Calculated properties

| Crystal | System | Theory | Remark | Result |
|---|---|---|---|---|
| gaseous GaMe2(OAc) | name: (acetato)dimethylgallium | B2GP-PLYP-D3(BJ)//ωB97X-D3(BJ) | not checked against measurements; the ion is at best metastable | adiabatic EA (anion rearranges during geometry optimization) -0.19 eV; anion VDE (rearranged anion structure) 1.70 eV |
| bare (0001)-oriented ruthenium surface | N atom (bonded to 2 C and Ti, and to Ru of the surface; one of 3 alike) of intact adsorbed Ti(NMe2)4, coverage 0.99 × 10¹⁴ cm⁻² | RPBE ΔSCF on r2SCAN+rVV10 geometries | its lab check passed, but had no case like this | N 1s core-level binding energy (CLBE, Fermi-level reference, aligned to one measured peak) 398.65 eV |
| the gas-phase dissociative electron attachment e⁻ + VCl3(NMe2) → VCl2(NMe2) + Cl⁻ | - | r2SCAN-D4//ωB97X-D3(BJ) | not checked against measurements | 0 K thermochemical threshold energy 0.24 eV |
| gaseous SiMe(OH) | name: hydroxo(methyl)silicon | ωB97M-V//ωB97X-D3(BJ) | - | positive-ion energy change on relaxing from the neutral's geometry -0.37 eV |
| the gas-phase dissociation ZnMe(nPr) → Zn(nPr) + CH3 | - | PBE0-D3(BJ)//ωB97X-D3(BJ) | not checked against measurements | bond dissociation energy at 0 K 2.97 eV |
| gaseous V(NEtMe)2 | name: bis(ethylmethylamido)vanadium | ωB97M-V without VV10//ωB97X-D3(BJ) | not checked against measurements | mean static electronic polarisability 19.7 Å3 |
| CF2 adsorbed on the clean α-Al2O3(0001) surface | intact molecule, surface coverage 0.73 nm^-2 | r2SCAN+rVV10 | not checked against measurements; at best metastable, as a reacted form is lower in r2SCAN+rVV10 | E_ads (negative for stable adsorption) -1.40 eV |
| InGaZnO4 (amorphous, quench rate = 3 K/ps) | Ga atom (neighbours O at 1.82, 1.86 and 1.86 Å; nearest metal Zn at 2.96 Å; 2.03 Å from the defect) with the most spin in its sphere at an O vacancy holding one H (charge 0; as H on metal; the missing O was bonded to 1 In, 1 Ga and 1 Zn; nearest metals Ga at 2.0 Å, In at 2.0 Å, Zn at 2.1 Å, Zn at 2.8 Å and Ga at 3.0 Å) | LAK on r2SCAN geometries | a learned potential made the glass; it may ionize in a larger cell; this form is never the stable one in HSE06 | s-projected atomic spin population (PAW sphere) 0.087 electrons; p-projected spin density integrated over the atomic PAW sphere 0.085 electrons; d contribution to the atomic spin moment inside the PAW sphere 0.005 electrons |
| diamond-cubic Ge | substitutional tantalum, q = -1, spin state 2S = 2 | HSE06 (partly with r2SCAN force constants) + T-matrix | not checked against measurements; leaves out scattering by the defect's spin or reorientation; from a small supercell, whose images affect the defect strongly | resonance frequency for phonon scattering 1.7 THz |
| 3C-CSi | chromium replacing silicon, defect charge +2, conc. 1E20 cm-3, temp. 300 K, relaxation-time approx., w/o free-carrier scattering | PBEsol (partly with r2SCAN force constants) + T-matrix and Boltzmann transport | the same calculation in r2SCAN missed its lab check on dopants that give free carriers; the defect's scattering is probably a little low; may not be converged in the phonon mesh; from a small supercell, whose images affect the defect strongly | upper cutoff frequency for 50% of the cumulative phonon thermal conductivity 3.4 THz; phonon mean free path ℓ at which the normalised accumulated κ is 50% 860 nm |
| CH2/Si(111):H, with each top-layer Si bonded to a single H | coverage 0.87 per nm², reacted: CH3 (with H from the surface, on Si) | r2SCAN+rVV10 | - | net Bader charge on the adsorbate's original atoms -0.69 e; ΔE_vac on adsorption -0.16 eV; absolute value of the Hirshfeld magnetic moment on the adsorbate 0.00 μB |
| organosilicate glass (SiCOH) with CH3/Si = 2/3 (Si27C18O45H54 model) | one HF molecule, at the bottleneck of one simulation cell, centered 2.43 Å from the nearest atom of the unperturbed glass, shortest guest–host contact H···H 2.20 Å | transition-state theory on r2SCAN+rVV10 | not checked against measurements; the glass is a bond-switching model; a lower path may be missing; uncertain by an order of magnitude or more; a real film may be far more permeable | log_10 of the 200 °C dilute-gas permeability through that cell, expressed in mol s⁻¹ m⁻¹ Pa⁻¹ -10.9; log_10 of the 400 °C dilute-gas permeability through that cell, expressed in mol s⁻¹ m⁻¹ Pa⁻¹ -11.3 |